DFT results

hcp nickel
functional: DFT (PBEsol)
density of states within about 0.4 eV of the Fermi level: 1.650 states/eV per atom
spin polarisation near the Fermi level: -70.58 %
largest spin moment on one atom: 0.644 μB
experiment: Ni (fcc, Fm-3m): ordered moment = 0.6 μB (for Ni, 0 K, neutron diffraction)

PdNi3Ge2 [No. 99]
functional: DFT (PBEsol)
density of states within about 0.4 eV of the Fermi level: 0.277 states/eV per atom

Zr2CdC [Cmcm]
functional: DFT (PBEsol)
density of states within about 0.4 eV of the Fermi level: 0.454 states/eV per atom

TaNbIr6 [P-6m2], 1 + 1 superlattice
functional: DFT (PBEsol)
density of states within about 0.4 eV of the Fermi level: 0.400 states/eV per atom

Hf4AgHgN2 [P-3m1], 2 + 2 superlattice
functional: LDA+SOC
density of states within about 0.4 eV of the Fermi level: 0.474 states/eV per atom

SrAuSi [No. 187]
functional: r2SCAN+D3(BJ)
density of states within about 0.4 eV of the Fermi level: 0.496 states/eV per atom

NbCoSi [No. 62]
functional: BEEF-vdW
density of states within about 0.4 eV of the Fermi level: 0.545 states/eV per atom

CrTi2HfC4 [No. 8]
functional: DFT (PBEsol)
density of states within about 0.4 eV of the Fermi level: 0.428 states/eV per atom
spin polarisation near the Fermi level: 25.58 %
largest spin moment on one atom: 0.937 μB

LiMgYAg [No. 216], superlattice, 1/1 stacking
functional: r2SCAN-L
density of states within about 0.4 eV of the Fermi level: 0.829 states/eV per atom